GGA-PBEsol run on TaVS₅ (No. 10) finished: cell volume per atom = 20.1 Å³ per atom
PBE+D3(BJ) run on BiSb₃Se₄Te₂ (No. 6), biaxial ε∥ = -1.5%, (001) plane (remark: doubtful) finished: electron band mass = 0.12 m_e
r²SCAN run on Sr₂ZrGeO₆ (No. 225), at the lattice parameters of Sr₂ZrSnO₆ finished: mean NN distance = 2.173 Å, mean Ge-site bond distance (CN = 6) = 1.968 Å
MACE-MPA-0 (machine-learned potential) run on LaPdInGa (No. 65) (remark: without LO-TO splitting) finished: highest Γ-point phonon frequency = 200 cm^-1
PBE0@PBE run on GeSi₃O₈ (No. 71), under an applied pressure of 4 GPa finished: computed band gap = 6.85 eV
AM05 run on Ba₈Pb₂AsP (No. 38) finished: cell volume per atom = 39.8 Å³ per atom
GGA-PBEsol run on TaFeB (P-62m) finished: cell volume per atom = 10.7 Å³ per atom
WC run on barium hafnium sulfide (No. 99) finished: reciprocal of the direction-averaged inverse hole effective mass = 0.547 m_e
GGA-PBEsol run on cubic CsSnBr3 (Pm-3m) finished: arithmetic mean of the Voigt and Reuss shear moduli = 9.41 GPa, Young's modulus (Voigt–Reuss–Hill average) = 24.79 GPa, elastic constant C11 = 53.16 GPa, elastic constant C12 = 7.39 GPa, elastic constant C44 = 4.67 GPa
r²SCAN run on beta-NbRu finished: electronic density of states near the Fermi level (within about 0.2 eV) = 1.391 states/eV per atom, mean carrier speed at the Fermi energy = 3.542 10⁵ m/s
BLYP run on hafnium(IV) silicate (No. 3) finished: computed band gap = 4.81 eV [lab value: HfSiO4 (amorphous): band gap = 6.0 eV]
PET-MAD-S 1.6 (machine-learned potential) run on TiNbGe₂Si₂ (No. 22), [010] axis strained by +2%, remaining dimensions unchanged finished: E_strain = 4.063 meV atom⁻¹, applied uniaxial stress (σ > 0 for tension) = 4.123 GPa
LDA run on 2H-copper(I) gallium oxide (No. 194) finished: computed band gap = 0.72 eV [lab value: CuGaO2 (phase not stated): optical gap = 3.6 eV (direct absorption edge, at F and L points)]
PET-MAD-S 1.6 (machine-learned potential) run on Ge₂Sn₃ (No. 166) finished: cell volume per atom = 30.4 Å³ per atom
r²SCAN run on BaSrF₂Cl₂ (No. 74), [001] axis strained by +1.5%, remaining dimensions unchanged finished: mean NN distance = 2.758 Å, min. Cl–1NN distance = 3.187 Å, longest Cl–neighbour distance in the first coordination sphere = 3.690 Å
RPBE run on ScGa₂AlO₆ (No. 8) finished: electron band mass = 0.35 m_e